Rh₂FeGa in I4/mmm | DFT-r2SCAN | maximum local magnetic moment: 3.41 Bohr magnetons | net magnetization: 0.98 T | magnitude of the spin polarization at the Fermi level: 49 % | min(E_non-FM) − E_FM: 129 meV per magnetic atom